DFT results

Sr2GeS4 (#4) | r2SCANh | cell volume per atom: 25.6 Å^3/atom
Mn2AuHg (#225) | r2SCAN | volumetric mass density: 12.15 g/cm^3 | energy above the convex hull of competing phases: 112 meV per atom | E_coh per atom: 2.73 eV atom⁻¹ | DOS at EF: 0.43 per eV per atom
InGaSe2S (#9) | r2SCAN | cell volume per atom: 26.6 Å^3/atom
chalcopyrite CuBS2 | r2SCAN | hole effective mass in the lightest direction: 0.88 m_0 | effective hole mass mh* along the direction of largest mass: 0.99 m_0 | energy separation to the next band at the valence band maximum: 0.27 eV | smallest vertical gap to the next band up among states near the conduction band edge: 1.14 eV | minimum same-k energy spacing between the topmost valence band and the next near the valence band maximum in r²SCAN: 0.23 eV